Computed values

## 4H-SiC [P63mc], Pd on Si's site, 4H polytype, charge -1, spin 3/2, on the hexagonal site of Si, about C3v symmetry
PBEsol on HSE06 geometries results
net spin on all the C atoms: 1.69 electrons
net spin on all the Pd atoms: 0.88 electrons
net spin on all the Si atoms: 0.42 electrons